{"compound": "zinc-blende GaSb", "system": "Mnᵢ defect", "method": "DD-RSH-CAM", "remark": "a lower state may be missing; this method missed its lab check", "most positive thermodynamically stable charge state [e]": 2, "lowest stable defect charge state [e]": 0.00}